Q: What does DFT-PBE give for beta-NaFeO2-type ZnGeN$_2$ (-1.5% biaxial strain in the (100) plane)?
A: The energy relative to the unstrained structure is 6.202 meV atom⁻¹ and the mean in-plane stress σ$_∥$ (positive = tensile) is -5.309 GPa.

Task: estimate the DFT-r2SCAN result for Cu3PSe4 (Pmn21) (-0.5% biaxial strain in the (100) plane).
Answer: energy relative to the unstrained structure 0.552 meV atom⁻¹ and mean in-plane stress σ$_∥$ (positive = tensile) -0.678 GPa

Task: estimate the MACE-MPA-0 (machine-learned potential) result for CoNi$_4$Si$_{10}$ (#87) (+2% biaxial strain in the (001) plane, other dimensions held).
Answer: energy relative to the unstrained structure 11.33 meV atom⁻¹ and mean in-plane stress σ$_∥$ (positive = tensile) 6.385 GPa

Q: What does SevenNet-0 (machine-learned potential) give for MgB$_2$TiO$_6$ (#148) (+1.6% biaxial strain in the (11-20) plane, other dimensions held)?
A: The energy relative to the unstrained structure is 4.176 meV atom⁻¹ and the mean in-plane stress σ$_∥$ (positive = tensile) is 4.289 GPa.

Q: What does DFT-PBE give for Ga$_2$O$_3$ (#148) (+1.2% uniaxial strain along [0001]) (remark: doubtful: it includes the strain energy of another functional's geometry)?
A: The energy relative to the unstrained structure is -1.748 meV atom⁻¹.

Task: estimate the DFT-PBEsol result for a 2D sheet of HfO$_2$ (-1.2% biaxial strain in its plane).
Answer: energy relative to the unstrained structure 5.738 meV atom⁻¹ and avg. in-plane σ$_{2D}$ (tension > 0) -2.608 N/m

Q: What does PET-OMat-S (machine-learned potential) give for GeSc$_2$Se$_2$Te$_2$ (#119) (+2% biaxial strain in the (001) plane)?
A: The energy relative to the unstrained structure is 8.250 meV atom⁻¹ and the mean in-plane stress σ$_∥$ (positive = tensile) is 2.358 GPa.

Q: What does DFT (LDA) give for Li$_5$AgCl$_6$ (#12) (-1% biaxial strain in the (010) plane)?
A: The energy relative to the unstrained structure is 0.954 meV atom⁻¹ and the mean in-plane stress σ$_∥$ (positive = tensile) is -0.819 GPa.

Task: estimate the PET-MAD-S 1.6 (machine-learned potential) result for a 2D sheet of HfSn$_2$S$_4$Se$_2$ (+2.4% biaxial strain in its plane).
Answer: energy relative to the unstrained structure 12.16 meV atom⁻¹ and avg. in-plane σ$_{2D}$ (tension > 0) 1.946 N/m

Task: estimate the PET-OMAD-S (machine-learned potential) result for Ga$_2$TeSe (#69) (+1% biaxial strain in the (001) plane).
Answer: energy relative to the unstrained structure 1.163 meV atom⁻¹ and mean in-plane stress σ$_∥$ (positive = tensile) 0.756 GPa

Task: estimate the DFT-PBE result for TiSi$_2$O$_6$ (#21) (-0.8% uniaxial strain along [010]).
Answer: energy relative to the unstrained structure 0.297 meV atom⁻¹ and axial stress under uniaxial loading (tensile positive) -0.630 GPa

Q: What does DFT-r2SCAN give for HgPbO$_3$ (#155) (+2% biaxial strain in the (0001) plane)?
A: The energy relative to the unstrained structure is 8.071 meV atom⁻¹ and the mean in-plane stress σ$_∥$ (positive = tensile) is 4.567 GPa.

Task: estimate the PET-MAD-S 1.6 (machine-learned potential) result for Tl3SbTe3 (R3m) (+1.5% shear strain between [1-100] and [0001]).
Answer: energy relative to the unstrained structure 0.125 meV atom⁻¹ and shearing stress (τ) 0.075 GPa

Task: estimate the PET-MAD-S 1.6 (machine-learned potential) result for Nb$_3$N$_2$ (#166) (+3% biaxial strain in the (0001) plane).
Answer: energy relative to the unstrained structure 15.99 meV atom⁻¹ and mean in-plane stress σ$_∥$ (positive = tensile) 7.114 GPa

Q: What does GFN1-xTB (tight binding) give for ZrTi$_5$N$_6$ (#12) (+2% biaxial strain in the (001) plane)?
A: The energy relative to the unstrained structure is 9.463 meV atom⁻¹ and the mean in-plane stress σ$_∥$ (positive = tensile) is 7.541 GPa.

Task: estimate the MACE-MPA-0 (machine-learned potential) result for A-type La$_2$O$_3$ (-4.5% biaxial strain in the (11-20) plane, other dimensions held).
Answer: energy relative to the unstrained structure 53.05 meV atom⁻¹ and mean in-plane stress σ$_∥$ (positive = tensile) -12.89 GPa

Task: estimate the DFT-PBEsol result for Ga$_2$AlSb$_3$ (#156) (+2% biaxial strain in the (10-10) plane, other dimensions held).
Answer: energy relative to the unstrained structure 8.664 meV atom⁻¹ and mean in-plane stress σ$_∥$ (positive = tensile) 2.226 GPa

Q: What does PET-OMat-S+D3(BJ) (machine-learned potential) give for NbAs (I41md) (+1.5% uniaxial strain along [100])?
A: The energy relative to the unstrained structure is 2.107 meV atom⁻¹ and the axial stress under uniaxial loading (tensile positive) is 2.561 GPa.

Task: estimate the SevenNet-l3i5 (machine-learned potential) result for Ti$_2$SeS (#25) (+3.6% biaxial strain in the (010) plane, other dimensions held).
Answer: energy relative to the unstrained structure 35.90 meV atom⁻¹ and mean in-plane stress σ$_∥$ (positive = tensile) 9.078 GPa

Q: What does EAM (force field) give for Ta$_6$AgAl (#200) (-0.75% biaxial strain in the (001) plane)?
A: The energy relative to the unstrained structure is 2.034 meV atom⁻¹ and the mean in-plane stress σ$_∥$ (positive = tensile) is -2.345 GPa.

Q: What does PBE+D3(BJ) give for Ti2CS2 (I4/mmm) (+1% biaxial strain in the (001) plane, other dimensions held)?
A: The energy relative to the unstrained structure is 3.784 meV atom⁻¹ and the mean in-plane stress σ$_∥$ (positive = tensile) is 3.648 GPa.

Task: estimate the GFN1-xTB (tight binding) result for Ga$_5$P$_2$As$_3$ (#160) (-4.5% biaxial strain in the (0001) plane, other dimensions held).
Answer: energy relative to the unstrained structure 50.52 meV atom⁻¹ and mean in-plane stress σ$_∥$ (positive = tensile) -8.667 GPa

Q: What does rev-vdW-DF2 give for PtZnO$_2$ (#129) (-2.25% biaxial strain in the (001) plane, other dimensions held)?
A: The energy relative to the unstrained structure is 22.32 meV atom⁻¹ and the mean in-plane stress σ$_∥$ (positive = tensile) is -13.12 GPa.

Task: estimate the EAM (force field) result for Fe$_2$CoPtNi$_4$ (#47) (+0.75% shear strain between [100] and [010]).
Answer: energy relative to the unstrained structure 0.204 meV atom⁻¹ and shearing stress (τ) 0.764 GPa

Task: estimate the PET-OMAD-S (machine-learned potential) result for RhPt (#166) (+3.6% shear strain between [1-100] and [11-20]).
Answer: energy relative to the unstrained structure 7.155 meV atom⁻¹ and shearing stress (τ) 4.486 GPa

Q: What does CHGNet 0.3.0 (machine-learned potential) give for ZrTaC$_2$ (#166) (+4.5% shear strain between [1-100] and [0001])?
A: The energy relative to the unstrained structure is 6.202 meV atom⁻¹ and the shearing stress (τ) is 3.975 GPa.

Task: estimate the DFT-r2SCAN result for K$_2$TaNbO$_6$ (#6) (-2.25% biaxial strain in the (001) plane).
Answer: energy relative to the unstrained structure 12.85 meV atom⁻¹ and mean in-plane stress σ$_∥$ (positive = tensile) -7.417 GPa

Task: estimate the SevenNet-l3i5 (machine-learned potential) result for TiSn$_3$S$_8$ (#166) (-1% uniaxial strain along [1-100]).
Answer: energy relative to the unstrained structure 0.383 meV atom⁻¹ and axial stress under uniaxial loading (tensile positive) -0.524 GPa

Q: What does GFN1-xTB (tight binding) give for Al2AsP (P-4m2) (-0.5% uniaxial strain along [110])?
A: The energy relative to the unstrained structure is 0.095 meV atom⁻¹ and the axial stress under uniaxial loading (tensile positive) is -0.293 GPa.

Task: estimate the DFT-r2SCAN result for Ge$_5$SiN$_8$ (#166) (-3.6% uniaxial strain along [1-100]) (remark: doubtful: two programs disagree under PBEsol).
Answer: energy relative to the unstrained structure 20.27 meV atom⁻¹

Task: estimate the rSCAN result for cubic perovskite BaTiO$_3$ (+2.4% biaxial strain in the (111) plane, other dimensions held).
Answer: energy relative to the unstrained structure 19.25 meV atom⁻¹ and mean in-plane stress σ$_∥$ (positive = tensile) 9.733 GPa

Task: estimate the DFT-PBEsol result for Zn$_2$ScAl$_3$O$_8$ (#166) (+1.6% biaxial strain in the (0001) plane, other dimensions held).
Answer: energy relative to the unstrained structure 6.480 meV atom⁻¹ and mean in-plane stress σ$_∥$ (positive = tensile) 6.567 GPa